Simulation summary

compound & space group & system & functional & remark & result \\
\hline
amorphous indium zinc oxide with an atomic In:Zn ratio of 1:2 & - & Zn atom (bonded to 5 O; to 4 O without the defect; 2.55 Å from the defect) at an O vacancy (charge 0; the missing O was bonded to 2 In and 2 Zn; nearest metals In at 1.8 Å, Zn at 1.8 Å, Zn at 2.5 Å, In at 2.7 Å and Zn at 3.1 Å) & r²SCAN & such values missed their lab check; a learned potential made the glass & ⁶⁷Zn NMR quadrupolar coupling parameter C_Q -25.2 MHz; asymmetry parameter of the nuclear quadrupole interaction 0.79 \\
the reaction SiH4* → SiH3* + H* on Ir(211) precovered with 1.6 hfac per nm² & - & 1.82 nm² cell, hfac: hexafluoroacetylacetonate & harmonic transition-state theory on rev-vdW-DF2 & this method missed its lab check on clean surfaces' barriers; it may split as it lands; the saddle is mainly another motion than the bond's breaking; may be too fast, as any rise to the separated fragments isn't counted; a reactant or product has no intact minimum & log10 of the forward rate constant in s⁻¹ at 200 °C 9.3; log10 of the forward rate constant in s⁻¹ at 300 °C 9.6; log10 of the forward rate constant in s⁻¹ at 400 °C 9.8 \\
thermal ALD of Rh on Rh(211) from Rh(EtCp)(chd), then NH3 & - & doses: 10 Pa for 2 s then 100 Pa for 10 s, with 5 s purges, chd: 1,3-cyclohexadiene & a mean-field microkinetic model on r2SCAN+rVV10//rev-vdW-DF2 (worse than guessing on published processes) & this model missed its lab check; every site acts as a step edge in the model; the precursor already loosens a ligand as it lands; the model has no sink for the precursor's carbon, so any that stays limits growth; the slab's lower magnetic state isn't used; near this end, the cycles swing, perhaps falsely, and their mean is taken & lower limit of the ALD temperature window (scanned from 50 to 400 °C) 400 °C \\
SiO2-covered 4H-SiC(11-20) & - & Si atom (bonded to 3 C at 1.86 to 1.87 Å; 1.6 Å from the defect's centre; 0.8 Å into the 4H-SiC from the interface) at an O vacancy (charge +1; spin moment 1 μB; 0.6 Å into the amorphous SiO2 from the interface) in a stack & HSE06 & one small model of the interface & IAO atomic charge of silicon in the electronic ground state 0.91 e \\
α-cristobalite SiO2(101) surface with 4.9 single silanol groups per nm² & - & band of the Si-O stretch of OH bonded to Si (mixed with the motion of the slab's own bonds; the higher in wavenumber of 2 such; one mode per cell) at the reacting site after the step O-HfCl3* + iPrOH → O-HfCl2(OiPr)* + HCl (earlier: HfCl4 binds at O-H and loses Cl as HCl), cell area 1.6 nm² & rev-vdW-DF2 & such values missed their lab check in r2SCAN+rVV10; the product may have lower forms & harm. freq. 955 1/cm \\
amorphous indium gallium oxide with an atomic In:Ga ratio of 1:2 & - & O atom (bonded to 1 In and 2 Ga; 3.84 Å from the defect) at an O vacancy holding two H (charge +2; as one H on metal and a hydroxyl; the missing O was bonded to 2 Ga; nearest metals Ga at 1.8 Å, Ga at 2.0 Å, Ga at 2.7 Å, In at 3.3 Å and In at 3.5 Å) & LAK on r2SCAN geometries & such values missed their lab check; a learned potential made the glass & C_Q(¹⁷O) 4.94 MHz \\
3C-carborundum & #216 & complex formed by a carbon antisite on the silicon site and aluminum substituting for silicon, 3C polytype, charge 0, spin 1/2, about Cs symmetry, nucleus: C with 3 Si at 1.85 to 1.87 Å and 1 Al at 1.95 Å, 3.27 Å from the atom with the most spin, mean of 2 alike & HSE06 & - & smallest-magnitude principal value of the ¹³C hyperfine tensor 1.65 MHz; ¹³C hyperfine tensor eigenvalue with the second-largest absolute value 1.78 MHz; ¹³C hyperfine principal value Azz (largest in magnitude) 19.3 MHz; core-polarization correction to the ¹³C Fermi-contact hyperfine coupling -6.41 MHz \\
diamond-cubic Ge & Fd-3m & Al on Ge's site next to S on Ge's site, in its lowest form at each charge & r²SCAN & - & relaxation volume of the defect with charge 0 5.4 Å3; slope of the defect formation energy versus biaxial strain in the (001) plane (tensile positive) for charge state 0 -32 meV/%; minimum ∂E_form/∂ε over orientations, uniaxial tension along [110] with lateral relaxation, charge state 0 -37 meV/%; dE_f/dε for uniaxial stress ∥ [110] (ε > 0 in tension, q = 0, max. over orientations) 6 meV/% \\